DFT results

## rhombohedral barium yttrium bismuth oxide (Ba2YBiO6) [R-3, no. 148]
G0W0 with spin-orbit coupling results
calculated band gap Eg: 4.33 eV

## monoclinic nickel iridium oxide (NiIrO4) [P2/c, no. 13]
DFT (r2SCAN) results
ρ: 8.76 g cm⁻³
cohesive energy per atom: 4.77 eV/atom
total density of states (TDOS) at EF: 0.22 per eV per atom

## monoclinic ordered AgInSe1.5S0.5 [C2, no. 5], Zn-on-In substitution (ZnIn)
the study of a defect (r²SCAN+rVV10, against HSE06's band edges) results
ΔEf of the defect at midgap under optimal growth conditions for its formation: 0.59 eV

## hexagonal intermetallic DyRhBi [P-62m, no. 189]
DFT (r2SCAN) results
atomic volume: 22.1 A^3/atom